First-principles data

Ti₄GeN₃ (101̄0) (No. 194) was studied in r²SCAN, where its work function equals 3.12 eV.
Within PBEsol, V₄BeC₄ (100) (No. 87) is found to have a work function of 4.34 eV.
Fe₄Co₃Ni (114) (No. 10) was studied in r²SCAN, where its work function equals 4.86 eV.
The (110) surface of Pd9Pb (Cmmm) was studied in r²SCAN, where its work function equals 4.71 eV.
Mn₂FeCuN (111) (No. 123) was studied in r²SCAN, where its work function equals 4.97 eV.
LuMnSi (201) (No. 62) was studied in r²SCAN, where its work function equals 3.69 eV.
Ba₂SrTi₂S₆ (001) (No. 139) was studied in r²SCAN, where its work function equals 2.80 eV.
Ti₂MnCo (311) (No. 225) was studied in r²SCAN, where its work function equals 3.36 eV.
Within r²SCAN, the (110) surface of Nb2O3 (C2/c) is found to have a work function of 3.99 eV.
Within r²SCAN, CaNi₄Si₄ (130) (No. 87) (spin-unpolarized) is found to have a work function of 4.19 eV.
Within r²SCAN, the (116) surface of ThFe2Ge2 (I4/mmm) is found to have a work function of 3.81 eV.
Within r²SCAN, the (111) surface of CsPt2In (C2/c) is found to have a work function of 2.56 eV.